Computed values

r²SCAN run on TaCr2 [P63/mmc], (10-11) surface, ending in Ta over 2 Cr finished: work function = 4.38 eV
r²SCAN run on FeNi3 [No. 12], (20-1) facet, top layer a half layer of Fe, then Ni finished: work function = 4.30 eV
r²SCAN+rVV10 run on FeSb2Y6 [No. 189], (11-20) facet, top layer Y, then 2 Y finished: work function = 3.16 eV
r²SCAN run on Fe2ScSi2 [No. 57], (011) facet, top layer Sc, then Si finished: work function = 4.17 eV
r²SCAN run on MnNi4 [No. 87], (101) facet, top layer Ni, then Ni and Ni finished: work function = 4.39 eV
r²SCAN run on GeSi7Ti4 [No. 2], (010) facet, top layer GeSi3, then 4 Ti finished: work function = 4.18 eV
r²SCAN run on Cu5Lu [No. 216], (110) facet, top layer a half layer of Cu, then LuCu3 finished: work function = 4.17 eV
r²SCAN run on koutekite (As2Cu5), (021) facet, top layer 2 Cu, then CuAs2 finished: work function = 4.85 eV
r²SCAN run on B2Ca3Ni7 [No. 166], (01-12) facet, top layer Ni, then CaNi finished: work function = 3.55 eV
r²SCAN run on Al15AuCu4La5 [No. 107], (101) facet, top layer Al, then Au finished: work function = 4.08 eV
r²SCAN run on Sc5IrIn4 [P4/mmm], (100) surface, ending in Ir (out of IrIn4) over 3 Sc (out of 5 Sc) and IrIn4 finished: work function = 3.74 eV
r²SCAN run on Ga2PtTi3 [No. 123], (100) facet, top layer 3 Ti, then PtGa2 finished: work function = 3.83 eV
r²SCAN run on CuNb4Si [No. 124], (001) facet, top layer a half layer of CuSi, then 4 Nb finished: work function = 4.45 eV
r²SCAN run on NaCl-type NpP, (100) facet, top layer NpP, then NpP finished: work function = 3.35 eV
r²SCAN run on WC-type ZrSe [P-6m2], (10-11) surface, ending in Zr over Se finished: work function = 2.90 eV
r²SCAN run on CaGe2Sr [No. 26], (001) facet, top layer Ca, then Ge finished: work function = 2.10 eV